Relaxed structures from a DFT study of interstitial H near the interface of Si3N4 on GaN(1-100)

They can include metastable forms and reference structures, such as a clean host or a free molecule. Learned potentials proposed many of the starting structures, and made any amorphous part.

A periodic cell (Ga80H19N150Si50, charge -1), relaxed in r2SCAN:
299
Lattice="12.7344 0 0 0 10.3688 0 -0.7444 -0.0573 24.4299" pbc="T T T"
H 7.714 9.916 0.005
Ga 4.695 2.42 0.449
Ga 10.956 2.442 0.53
Ga 7.795 2.596 0.454
N 4.584 4.465 0.541
Ga 1.482 2.529 0.627
N 1.444 9.585 0.638
N 1.299 4.587 0.72
N 7.712 4.613 0.723
N 10.857 9.689 0.703
N 10.843 4.46 0.768
Ga 1.292 7.668 0.891
Ga 10.854 7.725 0.938
N 4.739 9.709 0.865
Ga 7.723 7.722 0.984
Ga 4.559 7.777 0.963
N 7.777 9.661 0.992
Ga 12.566 10.332 1.51
N 3.102 1.939 1.599
N 12.557 1.92 1.557
N 6.267 2 1.591
N 9.351 1.954 1.55
Ga 2.965 5.139 1.575
Ga 3.031 10.344 1.631
Ga 9.369 0.016 1.74
Ga 6.12 5.138 1.703
Ga 12.457 5.147 1.704
Ga 6.223 0.066 1.796
Ga 9.298 5.142 1.753
N 2.924 7.083 1.77
N 6.119 7.072 1.865
N 9.297 7.081 1.891
N 12.426 7.099 1.859
Ga 12.532 2.542 3.428
Ga 3.03 2.565 3.439
Ga 9.348 2.561 3.445
N 2.981 4.517 3.45
N 12.534 9.723 3.428
Ga 6.19 2.577 3.459
N 6.137 4.516 3.527
N 12.499 4.493 3.528
N 2.985 9.705 3.48
N 9.315 4.5 3.563
Ga 2.942 7.741 3.572
Ga 6.139 7.76 3.636
Ga 12.489 7.765 3.619
N 6.175 9.722 3.596
N 9.363 9.72 3.562
Ga 9.323 7.758 3.655
N 1.408 1.936 4.372
N 4.598 1.937 4.415
N 7.771 1.939 4.419
N 10.946 1.931 4.396
Ga 1.381 5.144 4.405
Ga 4.54 5.162 4.435
Ga 1.384 10.352 4.38
Ga 4.556 10.356 4.442
Ga 10.973 10.352 4.423
Ga 7.77 -0.008 4.474
Ga 10.921 5.147 4.467
Ga 7.726 5.161 4.469
N 1.36 7.101 4.491
N 4.529 7.114 4.505
N 7.724 7.11 4.541
N 10.913 7.102 4.542
Ga 1.391 2.564 6.233
N 1.379 9.706 6.232
Ga 4.576 2.576 6.261
Ga 7.755 2.572 6.272
Ga 10.941 2.558 6.257
N 1.386 4.516 6.26
N 4.556 4.527 6.279
N 7.727 4.519 6.3
N 10.916 4.507 6.304
Ga 1.368 7.747 6.305
Ga 10.913 7.745 6.347
Ga 4.543 7.759 6.322
Ga 7.727 7.756 6.349
N 4.548 9.715 6.274
N 7.757 9.71 6.291
N 10.956 9.703 6.268
Ga 2.953 -0.016 7.178
Ga 6.151 -0.008 7.166
N -0.192 1.922 7.189
N 2.978 1.939 7.187
N 6.16 1.946 7.213
N 9.351 1.927 7.198
Ga -0.209 5.139 7.197
Ga 9.317 5.146 7.228
Ga 2.968 5.159 7.207
Ga 6.14 5.165 7.225
N -0.219 7.094 7.223
N 2.953 7.112 7.227
N 6.13 7.119 7.248
Ga -0.189 10.337 7.189
Ga 9.359 10.343 7.174
N 9.312 7.099 7.25
Ga -0.19 2.538 9.05
Ga 2.982 2.587 9.034
N -0.209 4.488 9.034
Ga -0.241 7.728 9.043
Ga 2.951 7.76 9.046
N -0.182 9.684 9.026
N 2.958 9.715 9.011
N 6.15 9.729 8.977
N 9.345 9.684 8.985
Ga 6.163 2.597 9.068
Ga 9.347 2.555 9.051
N 2.983 4.535 9.054
N 6.144 4.539 9.063
N 9.293 4.502 9.065
Ga 9.286 7.73 9.078
Ga 6.132 7.774 9.076
Ga 4.565 0.037 9.87
Ga 7.756 -0.014 9.872
Ga 10.911 5.095 9.947
N 10.892 7.048 9.934
N 1.352 7.093 9.944
Ga 10.935 10.292 9.91
N 1.419 1.911 9.993
N 7.761 1.948 9.997
N 10.95 1.877 9.97
N 4.554 1.995 10.01
Ga 1.378 5.134 9.964
Ga 4.575 5.178 10.016
Ga 7.709 5.158 10.043
N 4.533 7.13 9.98
N 7.694 7.109 10.035
Ga 1.395 10.326 9.994
N 7.753 9.687 11.636
N 4.609 9.782 11.64
N 10.896 4.398 11.748
Ga 1.291 7.736 11.748
N 10.943 9.585 11.688
Ga 1.456 2.523 11.841
Ga 10.975 2.456 11.83
N 1.402 4.469 11.785
Ga 10.828 7.645 11.755
Ga 4.482 7.824 11.779
Ga 7.798 2.599 11.862
Ga 4.558 2.675 11.878
N 4.603 4.621 11.881
N 7.654 4.55 11.901
Ga 7.646 7.763 11.893
N 1.426 9.692 11.853
Ga 6.221 0.052 12.541
N 6.171 1.974 12.649
N -0.309 6.961 12.622
Ga 9.355 10.144 12.621
Ga -0.241 4.96 12.706
N 2.849 7.103 12.699
Ga 3.131 -0.03 12.767
N 9.38 1.732 12.787
N -0.099 1.847 12.754
Ga 9.328 4.959 12.785
Ga 2.938 5.168 12.768
N 9.269 6.943 12.756
Ga -0.234 10.245 12.756
N 5.996 7.373 12.926
N 3.029 1.929 12.982
Ga 6.114 5.3 13.045
H 6.163 2.149 13.656
N 3.83 9.172 14.14
H 11.95 9.89 14.137
Si 2.659 7.985 14.225
N 8.947 9.198 14.202
N -0.341 4.037 14.338
Si -0.306 7.422 14.289
N 9.283 3.876 14.361
N 3.16 4.346 14.415
Si 9.271 7.543 14.435
Si 5.443 8.562 14.352
N 6.358 9.979 14.367
Si 9.572 2.187 14.512
Si -0.108 2.38 14.47
N 1.046 8.452 14.606
Si 2.898 2.661 14.667
N 6.011 4.995 14.983
N 10.875 7.524 14.954
N 11.159 1.776 15.128
Si 7.863 10.041 15.186
N 1.39 2.15 15.407
N 0.278 6.277 15.394
Si 4.468 4.418 15.528
N 8.414 6.323 15.464
H 11.163 0.87 15.583
N 8.57 1.225 15.625
N 2.862 7.138 15.677
N 5.559 7.572 15.733
N 4.252 2.655 15.824
Si 9.16 4.681 15.845
Si -0.387 4.823 15.836
H 10.93 7.305 15.943
Si 6.757 6.315 16.02
Si 1.26 7.429 16.085
H 7.305 3.518 16.465
N 10.751 4.864 16.502
N 7.669 9.038 16.541
Si 4.182 7.119 16.678
H 6.69 8.81 16.686
N 2.208 0.126 16.907
N 8.239 3.556 16.871
N 4.257 5.376 16.982
H 1.557 4.852 17.089
Si 1.62 1.785 17.189
N 0.615 4.489 17.2
Si 8.626 1.877 17.301
Si 4.388 2.257 17.509
N 0.764 8.01 17.552
H 9.875 9.744 17.599
Si 1.01 9.714 17.831
N 6.623 6.253 17.851
N 12.019 9.941 17.935
N 4.762 0.602 18.041
N 3.832 8.12 18.049
Si 8.496 9.45 17.959
Si 10.825 5.344 18.119
Si 3.408 9.855 18.103
N 2.836 2.543 18.199
N 5.648 3.293 18.207
Si 5.39 5.092 18.226
N 7.709 0.654 18.304
N 0.208 2.01 18.274
N 10.074 2.105 18.277
N 10.861 7.042 18.292
Si 12.054 8.203 18.466
Si 11.486 1.048 18.703
Si 0.356 3.73 18.719
H 2.408 6.152 18.807
Si 6.179 0.276 19.048
N 9.299 5.132 18.977
N 8.403 8.064 18.971
N 11.542 4.22 19.218
N 2.041 9.811 19.233
Si 6.79 7.484 19.304
Si 9.948 3.515 19.41
Si 9.499 6.844 19.391
Si 3.433 7.013 19.379
N 6.002 9.003 19.451
N 4.861 5.953 19.681
Si 5.848 2.817 19.891
N 1.509 4.273 19.852
H 7.588 4.385 19.895
Si 2.743 2.996 20.026
N -0.175 8.332 20.076
H 5.285 8.945 20.173
N 11.04 0.446 20.362
H 1.76 0.903 20.369
N 6.024 1.214 20.509
N 4.405 3.391 20.466
Si 1.469 8.859 20.525
N 7.012 3.884 20.578
N 2.824 7.819 20.781
N 2.023 1.716 20.905
N 9.453 2.823 20.935
H -0.614 3.287 20.942
N 9.957 6.89 21.009
N 6.897 7.22 21.041
Si 4.861 4.903 21.113
H 10.687 6.197 21.199
Si 11.868 9.489 21.167
H 7.196 6.294 21.317
H 2.767 3.526 21.491
Si 1.886 4.774 21.509
Si 10.615 1.698 21.564
N -0.644 2.509 21.593
N 0.695 9.741 21.799
Si 8.039 3.245 21.884
N 3.434 5.474 21.877
Si 0.965 2.23 22.159
Si 5.878 1.03 22.299
N 1.209 6.27 22.377
Si 2.714 7.254 22.446
Si 9.783 7.826 22.397
H 11.565 3.877 22.466
Si 6.939 8.277 22.462
N 10.98 9.055 22.54
N 5.626 4.839 22.71
N 8.518 9.036 22.663
N 5.744 9.595 22.666
N 1.215 3.813 22.76
N 7.122 2.118 22.909
N 8.471 4.607 22.873
N 11.46 4.824 22.865
N 2.707 9.117 23.105
N 10.13 1.318 23.206
N 4.443 1.258 23.326
Si 0.351 5.148 23.411
Si 1.249 10.012 23.375
Si 9.837 10.018 23.397
Si 4.149 5.32 23.474
Si 7.027 5.342 23.549
Si 4.165 9.915 23.513
N 1 1.31 23.579
Si 9.977 5.154 23.59
N 9.907 6.817 23.742
N 3.825 6.942 23.742
N 6.922 7.038 23.672
H 0.042 6.875 24.04

A periodic cell (Ga80H19N150Si50, charge -1), relaxed in r2SCAN:
299
Lattice="12.7344 0 0 0 10.3688 0 -0.7444 -0.0573 24.4299" pbc="T T T"
H 7.726 9.909 0.006
Ga 10.957 2.441 0.531
Ga 4.688 2.45 0.465
Ga 7.782 2.587 0.466
N 1.453 9.6 0.612
Ga 1.502 2.514 0.656
N 1.326 4.56 0.665
N 7.682 4.603 0.712
N 10.866 9.684 0.704
N 4.629 4.457 0.798
N 10.83 4.454 0.757
Ga 1.321 7.677 0.907
Ga 4.541 7.663 0.907
Ga 10.855 7.716 0.935
N 4.757 9.623 0.867
Ga 7.721 7.714 0.982
N 7.79 9.65 0.991
N 9.356 1.948 1.549
Ga 12.572 10.328 1.511
N 3.106 1.899 1.623
N 12.564 1.915 1.553
N 6.27 1.963 1.6
Ga 2.975 5.131 1.623
Ga 3.061 10.309 1.64
Ga 9.373 0.012 1.74
Ga 9.277 5.131 1.739
Ga 12.474 5.131 1.671
Ga 6.225 0.033 1.796
Ga 6.129 5.144 1.766
N 2.906 7.078 1.818
N 12.441 7.091 1.837
N 6.123 7.075 1.863
N 9.3 7.071 1.884
Ga 12.54 2.538 3.429
Ga 9.352 2.556 3.446
N 12.543 9.713 3.423
Ga 3.036 2.552 3.452
Ga 6.197 2.569 3.46
N 2.967 4.502 3.494
N 12.507 4.49 3.507
N 2.992 9.696 3.494
N 6.163 4.505 3.585
N 9.317 4.495 3.557
Ga 2.948 7.736 3.6
Ga 9.325 7.75 3.649
Ga 6.137 7.757 3.632
Ga 12.498 7.753 3.61
N 6.181 9.715 3.607
N 9.371 9.712 3.561
N 1.407 1.928 4.381
N 4.607 1.931 4.426
N 7.781 1.931 4.425
N 10.953 1.926 4.394
Ga 1.377 5.138 4.419
Ga 1.389 10.346 4.383
Ga 10.98 10.345 4.42
Ga 4.565 10.352 4.449
Ga 4.547 5.148 4.45
Ga 10.926 5.141 4.452
Ga 7.74 5.156 4.491
N 1.355 7.096 4.505
N 4.538 7.103 4.518
N 7.729 7.108 4.541
N 10.919 7.097 4.533
Ga 7.778 10.355 4.475
Ga 1.394 2.56 6.237
N 1.382 9.703 6.238
Ga 4.583 2.574 6.267
Ga 7.763 2.569 6.273
Ga 10.946 2.556 6.255
N 1.383 4.511 6.274
N 4.56 4.522 6.298
N 7.741 4.515 6.32
N 10.923 4.506 6.296
Ga 1.367 7.744 6.312
Ga 10.918 7.741 6.34
Ga 4.551 7.754 6.329
Ga 7.733 7.754 6.347
N 4.554 9.71 6.283
N 7.764 9.707 6.295
N 10.963 9.699 6.266
Ga 6.159 -0.01 7.168
N -0.19 1.92 7.194
N 2.982 1.936 7.191
N 6.169 1.944 7.218
N 9.359 1.925 7.201
Ga -0.21 5.137 7.2
Ga 9.329 5.145 7.232
Ga 2.969 5.157 7.211
Ga 6.148 5.163 7.23
N -0.22 7.093 7.229
N 2.956 7.111 7.231
Ga -0.186 10.336 7.19
Ga 9.366 10.341 7.174
Ga 2.958 10.351 7.179
N 6.139 7.117 7.254
N 9.32 7.098 7.251
Ga 2.986 2.588 9.033
N -0.209 4.489 9.04
Ga -0.24 7.73 9.045
Ga 2.955 7.761 9.047
N -0.179 9.685 9.03
N 2.963 9.716 9.015
N 6.157 9.73 8.982
N 9.351 9.685 8.988
Ga -0.188 2.539 9.05
Ga 6.17 2.598 9.068
Ga 9.352 2.557 9.051
N 2.986 4.536 9.061
N 6.151 4.54 9.071
N 9.301 4.503 9.072
Ga 9.292 7.731 9.077
Ga 6.139 7.775 9.077
Ga 4.571 0.039 9.869
Ga 7.763 -0.011 9.874
N 1.354 7.096 9.946
N 10.895 7.051 9.94
Ga 10.939 10.294 9.914
N 1.422 1.913 9.993
N 10.952 1.879 9.975
N 4.559 1.997 10.009
N 7.768 1.951 10.002
Ga 1.379 5.137 9.963
Ga 10.914 5.099 9.953
Ga 4.579 5.181 10.015
Ga 7.716 5.16 10.044
N 4.538 7.132 9.981
N 7.7 7.111 10.038
Ga 1.399 10.329 9.993
N 7.76 9.692 11.641
N 4.615 9.787 11.641
Ga 1.294 7.742 11.746
N 10.947 9.591 11.696
Ga 1.458 2.53 11.834
Ga 10.973 2.462 11.83
N 10.897 4.404 11.755
N 1.404 4.474 11.786
Ga 10.831 7.651 11.758
Ga 4.487 7.829 11.776
Ga 7.802 2.604 11.863
Ga 4.566 2.68 11.869
N 4.607 4.626 11.881
N 7.66 4.556 11.906
Ga 7.651 7.768 11.892
N 1.43 9.699 11.855
Ga 6.226 0.058 12.541
N 6.174 1.98 12.649
N -0.304 6.966 12.626
Ga 9.358 10.151 12.629
N -0.098 1.857 12.749
Ga -0.239 4.967 12.705
N 2.853 7.111 12.697
Ga 3.136 -0.025 12.763
N 9.382 1.739 12.797
Ga 9.331 4.966 12.792
Ga 2.941 5.177 12.761
N 9.272 6.951 12.761
Ga -0.229 10.253 12.756
N 6.001 7.38 12.926
N 3.035 1.936 12.972
Ga 6.119 5.308 13.039
H 6.163 2.155 13.656
N 3.833 9.179 14.141
H 11.964 9.913 14.146
Si 2.663 7.992 14.223
N 8.952 9.208 14.215
N -0.34 4.048 14.341
Si -0.3 7.426 14.292
Si 5.447 8.569 14.349
N 9.285 3.886 14.373
N 3.16 4.357 14.411
Si 9.277 7.552 14.438
N 6.362 9.987 14.368
Si 9.573 2.196 14.521
Si -0.112 2.391 14.457
Si 2.911 2.671 14.643
N 1.05 8.458 14.607
N 6.016 5.005 14.979
N 10.881 7.53 14.956
N 11.163 1.786 15.131
Si 7.863 10.051 15.195
N 1.397 2.157 15.38
N 0.282 6.287 15.405
Si 4.473 4.432 15.517
N 8.422 6.334 15.469
H 11.17 0.875 15.577
N 8.57 1.236 15.639
N 2.865 7.141 15.671
N 5.563 7.578 15.73
N 4.278 2.661 15.793
Si -0.385 4.833 15.838
Si 9.164 4.691 15.855
H 10.937 7.333 15.949
Si 6.764 6.323 16.016
Si 1.266 7.441 16.088
H 7.314 3.519 16.441
N 10.757 4.87 16.513
N 7.66 9.06 16.555
Si 4.185 7.121 16.671
H 6.684 8.82 16.692
N 2.206 0.108 16.86
N 8.234 3.567 16.88
N 4.254 5.378 16.98
Si 1.607 1.753 17.125
H 1.568 4.846 17.09
N 0.623 4.492 17.203
Si 8.624 1.888 17.317
Si 4.424 2.247 17.462
N 0.783 8.013 17.564
H 9.867 9.761 17.612
N 6.632 6.252 17.837
Si 1.021 9.721 17.833
N 12.023 9.94 17.924
N 4.776 0.602 18.005
N 3.832 8.125 18.037
Si 8.489 9.461 17.975
N 2.843 2.52 18.117
Si 10.832 5.354 18.128
Si 3.412 9.863 18.072
N 0.21 1.992 18.238
N 5.604 3.3 18.248
Si 5.394 5.105 18.221
N 7.707 0.67 18.335
N 10.078 2.116 18.288
N 10.881 7.049 18.312
Si 12.075 8.213 18.481
Si 11.48 1.035 18.704
Si 0.334 3.688 18.686
H 2.411 6.163 18.88
N 9.311 5.138 18.987
N 8.402 8.063 18.968
Si 6.167 0.286 19.057
N 11.557 4.226 19.225
N 2.071 9.881 19.206
Si 6.786 7.479 19.309
Si 9.954 3.525 19.427
Si 9.504 6.854 19.399
Si 3.445 7.059 19.395
N 6.002 9.009 19.459
N 4.89 5.996 19.668
Si 2.753 2.931 19.831
N 1.53 4.163 19.843
Si 5.751 2.829 19.944
H 7.54 4.317 19.87
N -0.127 8.385 20.076
H 5.307 8.954 20.202
N 11.035 0.442 20.36
N 5.91 1.211 20.52
N 4.274 3.434 20.485
Si 1.51 8.971 20.521
N 6.991 3.822 20.575
N 2.855 7.915 20.776
N 2.169 1.833 20.983
N 9.474 2.841 20.959
H -0.636 3.345 20.989
N 9.987 6.902 21.007
N 6.929 7.215 21.038
Si 4.736 4.972 21.105
H 10.718 6.209 21.193
Si 11.897 9.51 21.177
H 7.158 6.27 21.315
H 2.865 1.211 21.376
Si 1.677 5.021 21.353
N -0.601 2.492 21.533
Si 10.637 1.701 21.561
N 3.265 5.516 21.702
N 0.719 9.823 21.8
Si 8.023 3.239 21.886
Si 1.001 2.312 22.139
N 1.03 6.406 22.224
Si 5.876 1 22.322
Si 2.666 7.209 22.395
Si 9.806 7.828 22.396
H 11.536 3.854 22.503
Si 6.959 8.264 22.462
N 11.008 9.055 22.545
N 1.202 3.948 22.566
N 5.508 4.877 22.67
N 8.538 9.031 22.662
N 5.761 9.567 22.664
N 7.12 2.097 22.909
N 8.407 4.62 22.865
N 11.421 4.806 22.864
H 3.429 3.581 23.148
N 2.727 9.1 23.106
N 10.161 1.316 23.203
N 4.454 1.21 23.35
Si 0.318 5.198 23.366
Si 9.858 10.016 23.399
Si 1.289 10.052 23.374
Si 3.913 4.973 23.48
Si 6.918 5.335 23.528
Si 4.189 9.875 23.537
N 1.098 1.386 23.556
Si 9.926 5.148 23.581
N 9.911 6.814 23.735
N 6.879 7.036 23.67
N 3.535 6.659 23.774
H 0.102 6.788 24.079

A periodic cell (Ga80H19N150Si50, net moment 1 μB), relaxed in r2SCAN:
299
Lattice="12.7344 0 0 0 10.3688 0 -0.7444 -0.0573 24.4299" pbc="T T T"
Ga 4.708 2.409 0.468
Ga 10.942 2.439 0.533
Ga 7.797 2.587 0.457
N 4.554 4.471 0.509
N 1.42 9.596 0.604
Ga 1.45 2.498 0.704
N 10.843 4.456 0.74
N 1.307 4.572 0.682
N 7.701 4.605 0.695
N 10.844 9.684 0.685
N 4.746 9.689 0.849
Ga 4.569 7.75 0.935
Ga 10.836 7.721 0.936
Ga 1.279 7.695 0.953
Ga 7.723 7.714 0.969
N 7.777 9.65 0.978
N 9.345 1.946 1.539
Ga 12.532 10.324 1.537
N 3.101 1.924 1.597
N 12.537 1.909 1.564
N 6.266 1.985 1.58
Ga 2.963 5.13 1.6
Ga 9.361 0.009 1.746
Ga 6.118 5.122 1.699
Ga 9.288 5.13 1.747
Ga 12.447 5.131 1.713
N 2.922 7.082 1.741
Ga 3.043 10.333 1.653
Ga 6.232 0.048 1.807
N 6.111 7.058 1.835
N 9.29 7.069 1.877
N 12.421 7.094 1.851
N 2.976 4.504 3.445
N 12.531 9.706 3.424
Ga 9.345 2.547 3.454
Ga 12.525 2.53 3.457
Ga 3.028 2.55 3.459
Ga 6.189 2.562 3.467
N 6.135 4.501 3.512
N 9.313 4.487 3.548
N 12.499 4.481 3.518
N 2.984 9.687 3.474
Ga 2.946 7.727 3.579
Ga 6.136 7.743 3.628
Ga 12.481 7.752 3.635
N 6.174 9.704 3.59
N 9.362 9.705 3.554
Ga 9.317 7.745 3.655
N 1.406 1.921 4.373
N 4.598 1.922 4.412
N 7.768 1.924 4.415
N 10.94 1.916 4.399
Ga 1.378 5.13 4.418
Ga 4.543 5.145 4.44
Ga 1.382 10.339 4.389
Ga 10.966 10.338 4.434
Ga 7.724 5.145 4.471
Ga 10.914 5.132 4.472
N 1.36 7.088 4.481
N 4.53 7.097 4.494
N 7.718 7.095 4.529
N 10.906 7.087 4.535
Ga 4.56 10.341 4.451
Ga 7.77 10.346 4.479
Ga 1.393 2.55 6.245
N 1.381 9.691 6.231
Ga 10.94 2.544 6.269
Ga 4.579 2.562 6.269
Ga 7.755 2.558 6.277
N 1.387 4.502 6.261
N 4.558 4.512 6.276
N 7.729 4.505 6.296
N 10.917 4.494 6.302
Ga 1.369 7.733 6.309
Ga 4.546 7.744 6.324
Ga 7.726 7.741 6.348
N 4.55 9.699 6.274
N 7.758 9.694 6.289
N 10.957 9.687 6.268
Ga 10.911 7.731 6.351
N -0.192 1.908 7.192
N 2.981 1.925 7.191
N 6.163 1.932 7.214
N 9.35 1.913 7.201
Ga -0.209 5.126 7.201
Ga 2.971 5.146 7.211
Ga 9.318 5.133 7.232
Ga 6.143 5.152 7.227
N -0.219 7.081 7.222
N 2.956 7.099 7.225
N 6.132 7.105 7.247
N 9.312 7.085 7.25
Ga -0.188 10.324 7.193
Ga 2.955 10.339 7.182
Ga 6.154 10.347 7.171
Ga 9.359 10.329 7.179
Ga 2.988 2.576 9.037
N -0.205 4.478 9.038
Ga -0.238 7.718 9.045
Ga 2.957 7.749 9.047
N -0.176 9.672 9.03
N 2.964 9.704 9.015
N 6.156 9.717 8.981
N 9.349 9.672 8.99
Ga -0.186 2.527 9.052
Ga 9.35 2.545 9.054
Ga 6.168 2.585 9.07
N 2.99 4.525 9.058
N 6.149 4.528 9.066
N 9.297 4.492 9.071
Ga 9.289 7.719 9.08
Ga 6.137 7.763 9.077
Ga 4.57 0.028 9.872
Ga 7.76 -0.023 9.874
Ga 10.915 5.088 9.949
N 10.895 7.04 9.942
N 1.356 7.085 9.948
Ga 10.941 10.283 9.91
N 1.424 1.902 9.996
N 7.765 1.939 10.003
N 10.953 1.868 9.973
N 4.56 1.986 10.015
Ga 1.383 5.126 9.963
Ga 7.713 5.15 10.044
Ga 4.58 5.17 10.017
N 4.538 7.121 9.986
N 7.697 7.1 10.043
Ga 1.401 10.317 9.995
N 7.761 9.681 11.645
N 4.618 9.776 11.647
Ga 1.3 7.733 11.747
N 10.952 9.582 11.694
Ga 1.464 2.522 11.834
Ga 10.979 2.454 11.823
N 10.905 4.396 11.757
N 1.41 4.467 11.79
Ga 10.836 7.641 11.76
Ga 4.492 7.818 11.78
Ga 7.802 2.595 11.859
Ga 4.57 2.671 11.872
N 7.661 4.547 11.911
N 4.613 4.619 11.89
Ga 7.652 7.758 11.895
N 1.436 9.689 11.861
Ga 6.228 0.05 12.543
N -0.299 6.961 12.638
Ga 9.363 10.144 12.618
N 6.178 1.97 12.654
Ga -0.232 4.962 12.704
N 2.857 7.104 12.71
Ga -0.226 10.244 12.75
N 9.388 1.733 12.793
N -0.091 1.849 12.754
Ga 9.337 4.96 12.784
Ga 2.946 5.169 12.764
N 9.273 6.942 12.774
Ga 3.141 10.335 12.767
N 6.002 7.372 12.945
N 3.038 1.928 12.986
Ga 6.126 5.3 13.042
H 6.17 2.147 13.661
H 11.973 9.895 14.142
Si 2.673 7.989 14.229
N 3.844 9.175 14.156
N 8.973 9.208 14.215
Si -0.295 7.425 14.3
N 9.303 3.886 14.373
N -0.307 4.043 14.35
N 3.164 4.354 14.423
Si 9.283 7.55 14.445
Si 5.456 8.56 14.358
N 6.372 9.977 14.375
Si 9.585 2.196 14.505
Si -0.105 2.381 14.456
Si 2.915 2.664 14.644
N 1.059 8.456 14.623
N 6.023 5.001 15.002
N 10.886 7.517 14.97
N 11.169 1.782 15.134
Si 7.877 10.048 15.182
N 1.403 2.149 15.398
N 0.289 6.29 15.424
H 11.172 0.85 15.533
Si 4.476 4.428 15.525
N 8.429 6.33 15.505
N 8.58 1.239 15.626
N 2.88 7.15 15.692
N 4.275 2.655 15.806
Si -0.357 4.826 15.843
N 5.58 7.581 15.763
Si 9.182 4.69 15.853
Si 6.766 6.312 16.035
H 10.941 7.294 15.957
Si 1.278 7.445 16.092
H 7.327 3.529 16.455
N 10.782 4.852 16.515
N 7.692 9.055 16.548
Si 4.197 7.118 16.69
H 6.717 8.806 16.687
N 2.237 0.113 16.898
N 8.251 3.571 16.887
N 4.261 5.375 16.993
Si 1.621 1.759 17.13
H 1.596 4.867 17.103
N 0.653 4.512 17.231
Si 8.648 1.893 17.286
Si 4.428 2.244 17.464
N 0.804 8.02 17.575
H 9.913 9.777 17.574
Si 1.046 9.72 17.847
N 6.608 6.263 17.914
Si 8.538 9.475 17.943
N 12.053 9.95 17.939
N 4.787 0.603 18.027
N 2.848 2.528 18.14
Si 10.863 5.349 18.118
N 3.845 8.098 18.085
Si 3.439 9.844 18.099
N 5.625 3.293 18.231
N 7.747 0.676 18.305
N 0.239 2.006 18.27
N 10.103 2.122 18.267
Si 5.368 5.094 18.255
N 10.909 7.042 18.302
Si 12.087 8.215 18.465
Si 11.499 1.053 18.691
Si 0.363 3.707 18.707
H 2.314 6.208 18.857
Si 6.219 0.277 19.02
N 9.334 5.14 18.971
N 8.47 8.089 18.964
N 11.577 4.227 19.241
N 2.096 9.851 19.24
Si 6.87 7.517 19.272
Si 9.956 3.525 19.396
Si 9.539 6.848 19.385
Si 3.415 6.997 19.406
N 6.047 9.009 19.402
N 4.729 5.83 19.719
Si 5.808 2.767 19.892
Si 2.767 2.885 19.853
N 1.551 4.166 19.932
H 7.502 4.369 19.889
N -0.147 8.364 20.081
H 5.343 8.938 20.133
N 11.052 0.465 20.353
N 6.031 1.175 20.501
N 4.32 3.245 20.497
Si 1.48 8.934 20.512
N 6.956 3.847 20.58
N 2.805 7.814 20.817
N 9.449 2.835 20.92
H 12.069 3.341 20.9
N 2.119 1.81 20.998
N 9.979 6.887 21.004
N 6.877 7.22 20.996
Si 4.78 4.774 21.119
H 10.682 6.171 21.207
Si 11.867 9.508 21.163
H 7 6.261 21.283
H 2.78 1.139 21.369
Si 1.755 5.027 21.424
Si 10.604 1.706 21.545
N -0.646 2.553 21.541
N 0.692 9.803 21.8
Si 8.025 3.238 21.872
N 3.34 5.123 21.918
Si 0.915 2.233 22.112
Si 5.895 1.013 22.288
N 1.176 6.381 22.379
Si 9.787 7.824 22.384
Si 6.941 8.264 22.437
H 11.589 3.889 22.48
Si 2.628 7.498 22.517
N 10.986 9.054 22.53
N 8.519 9.03 22.63
N 1.22 3.886 22.672
N 5.597 4.863 22.676
N 5.743 9.587 22.659
N 8.458 4.608 22.845
N 11.464 4.848 22.833
N 7.123 2.107 22.896
N 2.688 9.203 23.098
N 10.147 1.316 23.18
H 2.062 3.811 23.236
N 4.43 1.262 23.287
Si 4.111 5.315 23.439
Si 9.836 10.018 23.384
Si 1.205 10.075 23.39
Si 0.272 5.294 23.478
Si 7.01 5.338 23.526
Si 4.197 9.93 23.533
N 1.012 1.392 23.565
Si 9.959 5.154 23.574
N 6.905 7.033 23.647
N 9.912 6.817 23.728
N 3.763 6.946 23.659
H -0.062 6.762 24.127
H 6.978 9.859 24.425
